1. splitting of surface-bound OH into adsorbed hydrogen and oxygen atoms on Rh(111): harmonic transition-state theory on optB88-vdW//rev-vdW-DF2 (remark: the same calculation in rev-vdW-DF2 missed its lab check on barriers) log10 k$_{fwd}$ (s⁻¹) at 200 °C 3.8, log10 k$_{fwd}$ (s⁻¹) at 300 °C 5.4, log10 k$_{fwd}$ (s⁻¹) at 400 °C 6.6, log10 of the reverse rate coefficient in s⁻¹ per surface site at 300 °C, for unit coverages of the reacting species 2.8
2. dissociation of SiOC(CH$_3$)(CHC(CH$_3$)(O))* into acac* and Si* on Mo(321), acac: acetylacetonate: harmonic transition-state theory on optB88-vdW//rev-vdW-DF2 (remark: the same calculation in rev-vdW-DF2 missed its lab check on barriers) log10 k$_{fwd}$ (s⁻¹) at 200 °C 12.5, log10 k$_{fwd}$ (s⁻¹) at 300 °C 12.5, log10 k$_{fwd}$ (s⁻¹) at 400 °C 12.5, log10 of the reverse rate coefficient in s⁻¹ per surface site at 300 °C, for unit coverages of the reacting species 6.8
3. the reaction TaCl* → Ta* + Cl* on Al-terminated Al3Ta(110): harmonic transition-state theory on RPBE//rev-vdW-DF2 log10 k$_{fwd}$ (s⁻¹) at 200 °C 1.2, log10 k$_{fwd}$ (s⁻¹) at 300 °C 3.1, log10 k$_{fwd}$ (s⁻¹) at 400 °C 4.5, log10 of the reverse rate coefficient in s⁻¹ per surface site at 300 °C, for unit coverages of the reacting species 11.2
4. Ru(CH$_3$C(CH)CHC(CH$_2$)CH$_3$)* → Ru* + CH$_3$C(CH)CHC(CH$_2$)CH$_3$* on Ru(0001): harmonic transition-state theory on rev-vdW-DF2 (remark: this method missed its lab check on barriers) log10 k$_{fwd}$ (s⁻¹) at 200 °C 7.2, log10 k$_{fwd}$ (s⁻¹) at 300 °C 8.1, log10 k$_{fwd}$ (s⁻¹) at 400 °C 8.7, log10 of the reverse rate coefficient in s⁻¹ per surface site at 300 °C, for unit coverages of the reacting species 4.7
5. O-transfer step from adsorbed CNC(CH₃)NCHO to the Ir(111) surface, CNC(CH₃)NCHO* → CHNC(CH₃)NC* + O*: harmonic transition-state theory on rev-vdW-DF2 (remark: this method missed its lab check on barriers) log10 k$_{fwd}$ (s⁻¹) at 200 °C 2.5, log10 k$_{fwd}$ (s⁻¹) at 300 °C 4.3, log10 k$_{fwd}$ (s⁻¹) at 400 °C 5.6, log10 of the reverse rate coefficient in s⁻¹ per surface site at 300 °C, for unit coverages of the reacting species 4.9
6. elementary step WCl$_5$(ads) + H(ads) → WCl$_4$(ads) + HCl(ads) on tetragonal WSi$_2$(112) with Si termination: harmonic transition-state theory on RPBE//rev-vdW-DF2 (remark: close to its periodic image, so may depend on the cell's size; only an estimate, as no saddle converged; a reactant or product has no intact minimum) log10 of the forward rate constant in s⁻¹ at 200 °C, per site at unit coverages -9.6, log10 of the forward rate constant in s⁻¹ at 300 °C, per site at unit coverages -5.5, log10 of the forward rate constant in s⁻¹ at 400 °C, per site at unit coverages -2.6
7. CHCN(a) → CH(a) + CN(a) on the copper (111) surface: harmonic transition-state theory on optB88-vdW//rev-vdW-DF2 (remark: the same calculation in rev-vdW-DF2 missed its lab check on barriers) log10 k$_{fwd}$ (s⁻¹) at 200 °C -1.9, log10 k$_{fwd}$ (s⁻¹) at 300 °C 0.8, log10 k$_{fwd}$ (s⁻¹) at 400 °C 2.7, log10 of the reverse rate coefficient in s⁻¹ per surface site at 300 °C, for unit coverages of the reacting species 4.9
8. SiF$_2$(ads) → SiF(ads) + F(ads) on CoSi(100) with mixed Co/Si termination: harmonic transition-state theory on r2SCAN+rVV10//rev-vdW-DF2 (remark: the same calculation in rev-vdW-DF2 missed its lab check on barriers; the slab's lower magnetic state isn't used) log10 k$_{fwd}$ (s⁻¹) at 200 °C 5.3, log10 k$_{fwd}$ (s⁻¹) at 300 °C 6.4, log10 k$_{fwd}$ (s⁻¹) at 400 °C 7.2, log10 of the reverse rate coefficient in s⁻¹ per surface site at 300 °C, for unit coverages of the reacting species 10.7, common logarithm of the reaction probability per molecule striking the surface from the gas at 300 °C 0.0
9. Al(C$_2$H$_5$)(ad) + H(ad) → Al(ad) + C$_2$H$_6$(ad) on Al/Sc-terminated Al$_3$Sc(111): harmonic transition-state theory on optB88-vdW//rev-vdW-DF2 (remark: the same calculation in rev-vdW-DF2 missed its lab check on barriers) log10 of the forward rate constant in s⁻¹ at 200 °C, per site at unit coverages -7.8, log10 of the forward rate constant in s⁻¹ at 300 °C, per site at unit coverages -4.1, log10 of the forward rate constant in s⁻¹ at 400 °C, per site at unit coverages -1.5, log10 of the reverse rate coefficient in s⁻¹ per surface site at 300 °C, for unit coverages of the reacting species -2.8
10. the reaction SiHCH3* → CH3* + SiH* on Ni-terminated δ-Ni2Si(100) (axes b < a < c): harmonic transition-state theory on r2SCAN+rVV10//rev-vdW-DF2 (remark: the same calculation in rev-vdW-DF2 missed its lab check on barriers) log10 k$_{fwd}$ (s⁻¹) at 200 °C 1.8, log10 k$_{fwd}$ (s⁻¹) at 300 °C 3.7, log10 k$_{fwd}$ (s⁻¹) at 400 °C 5.0, log10 of the reverse rate coefficient in s⁻¹ per surface site at 300 °C, for unit coverages of the reacting species 8.0
11. CH$_3$CH(CH$_3$)NCHCHNC(CH$_2$)CH$_3$(ads) → CH$_3$CH(CH$_3$)NCHCHNC(CH)CH$_3$(ads) + H(ads) on NiAl(110) with mixed Al/Ni termination: harmonic transition-state theory on RPBE//rev-vdW-DF2 log10 k$_{fwd}$ (s⁻¹) at 200 °C 7.8, log10 k$_{fwd}$ (s⁻¹) at 300 °C 8.7, log10 k$_{fwd}$ (s⁻¹) at 400 °C 9.4, log10 of the reverse rate coefficient in s⁻¹ per surface site at 300 °C, for unit coverages of the reacting species 8.0, common logarithm of the reaction probability per molecule striking the surface from the gas at 300 °C -12.1
12. reaction EtCpH* → (EtCp)* + H* on Ni/Si-terminated NiSi(111), EtCpH: 1-ethylcyclopentadiene: harmonic transition-state theory on optB88-vdW//rev-vdW-DF2 (remark: the same calculation in rev-vdW-DF2 missed its lab check on barriers) log10 k$_{fwd}$ (s⁻¹) at 200 °C 7.6, log10 k$_{fwd}$ (s⁻¹) at 300 °C 8.6, log10 k$_{fwd}$ (s⁻¹) at 400 °C 9.3, log10 of the reverse rate coefficient in s⁻¹ per surface site at 300 °C, for unit coverages of the reacting species 2.9, common logarithm of the reaction probability per molecule striking the surface from the gas at 300 °C 0.0